Simulation summary

Formula  Case  Functional  Remark  Result
Ge(100)-(2×1) bearing one H and one SH per dimer, with the SH groups lined up along one side of the row  etch step (*Ge)2(*GeH)Ge(SH) + H2O(g) + H2O(g) → (*Ge)2(*GeH)Ge(OH) + H2O(g) + H2S(g) (H2O replacing SH, with a second H2O as the proton's relay), site Ge with starting Ge–S and Ge–Ge distances of 2.26 and 2.45, 2.46, 2.50 Å, cell 1.28 nm²  ωB97M-V//r²SCAN+rVV10 with a CCSD(T) cluster correction  not checked against measurements  total adsorption energy of both molecules before reaction, negative if bound -0.98 eV; reaction energy from the separated reactants to the separated products 0.49 eV; final-state energy before desorption, relative to the separated reactants 0.35 eV; total desorption energy of both gaseous products 0.14 eV
(101)-oriented α-cristobalite SiO2 with 4.9 single surface silanol groups per square nanometer  etch step (*NH)SiF(CH3)2 + HF(g) + H2O(g) → *NH2 + H2O(g) + SiF2(CH3)2(g) (HF breaking the last Si-N back bond, with H2O as the proton's relay), in-plane cell area of 1.63 nm²  HSE06-D3(BJ)//r²SCAN+rVV10  not checked against measurements  total adsorption energy of the two co-adsorbed reactants (negative for exothermic adsorption) -1.33 eV; reaction energy from separated reactants to separated products -0.44 eV; adsorbed product complex energy with respect to the isolated reactants -1.39 eV; total desorption energy of the two gaseous products 0.95 eV
GaN(10-10) facet whose top Ga atoms each carry one NH2 and whose top N atoms each carry one H  etch step *Ga + *NH + HF(g) + NH3(g) → *Ga-F + *NH-H + NH3(g) (HF splitting its H-F bond over Ga and NH, with NH3 as the proton's relay), in-plane cell area of 0.99 nm²  HSE06-D3(BJ)//r²SCAN+rVV10  not checked against measurements  total adsorption energy of the two co-adsorbed reactants (negative for exothermic adsorption) -1.08 eV
amorphous Si3N4 with 4.3 NH2 and 4.3 NH per nm²  etch step (*N)2Si(OH)2 + H2O(g) + H2O(g) → (*N)Si(OH)3 + *NH + H2O(g) (H2O breaking the Si-N back bond, with a second H2O as the proton's relay; once the site has reacted with 1 H2O), at the Si that starts bonded to O at 1.63, O at 1.66, N at 1.75 and N at 1.79 Å, whose 1.75 Å bond breaks, 1.16 nm² cell  RPBE//r²SCAN+rVV10  not checked against measurements; one patch of a glass that a learned potential made; one site of one small amorphous model; the surface is metastable, as it has a lower form  total adsorption energy of the two co-adsorbed reactants (negative for exothermic adsorption) -0.40 eV; overall reaction energy at the best site identified (reactants and products both separated) -0.86 eV
(2×1)-reconstructed Si(100) carrying one H on every dimer atom  etch step (*Si)Si(OH)3 + H2O(g) + H2O(g) → *SiH + H2O(g) + Si(OH)4(g) (H2O breaking the last Si-Si back bond, with a second H2O as the proton's relay; once the site has reacted with 2 H2O), cell area 1.18 nm²  RPBE//r²SCAN+rVV10  not checked against measurements  total adsorption energy of both molecules before reaction, negative if bound -0.45 eV; reaction energy from the separated reactants to the separated products -1.63 eV; final-state energy before desorption, relative to the separated reactants -1.52 eV; total desorption energy of both gaseous products -0.11 eV
NH2/OH/NH-terminated a-Si2N2O (1.7, 3.4 and 3.4 groups/nm², respectively)  etch step (*NH)2(*O)Si(OH) + HF(g) + NH3(g) → (*NH)2SiF(OH) + *OH + NH3(g) (HF breaking the Si-O back bond, with NH3 as the proton's relay), fourfold-coordinated Si, initially 1.62/1.66 Å from its O neighbors and 1.70/1.73 Å from its N neighbors, 1.66 Å bond dissociates, 1.18 nm² simulation cell  r²SCAN+rVV10  not checked against measurements; a proton is already shared or passed in the adsorbed state; one patch of a glass that a learned potential made; one site of one small amorphous model; the surface is metastable, as it has a lower form  total adsorption energy of the two co-adsorbed reactants (negative for exothermic adsorption) -1.86 eV
fluorinated wurtzite ZnO(0001) with 5.6 bridging F per nm²  etch step *ZnF + *O + HF(g) + H2O(g) → *ZnF-F + *O-H + H2O(g), where F is shared with Zn and Zn (HF splitting its H-F bond over ZnF and O, with H2O as the proton's relay), starting coordination of one O at the site: 4 Zn at 1.94, 2.01, 2.04, 2.05 Å, A_cell = 1.08 nm²  r²SCAN+rVV10  not checked against measurements; the polar slab has an unscreened field  total adsorption energy of the two co-adsorbed reactants (negative for exothermic adsorption) -2.21 eV; reaction energy from separated reactants to separated products -1.02 eV; adsorbed product complex energy with respect to the isolated reactants -1.93 eV; E_des of the gaseous product 0.91 eV